First-principles data

formula & case & theory & remark & average per-bond ICOHP of a 3-fold rhodium-coordinated chlorine adatom at an fcc site (Cl–Rh bonds) [eV] & average order of the Cl–Rh bonds as given by ICOBI for added chlorine occupying an fcc hollow and attached to 3 Rh \\
\hline
initially bare Rh(111), after adsorbing 5.4 Cl per nm² & 0.75 nm² cell & r²SCAN+rVV10 & from a provisional projection; r2SCAN+rVV10's magnetism here may be an artefact & -1.77 & 0.25 \\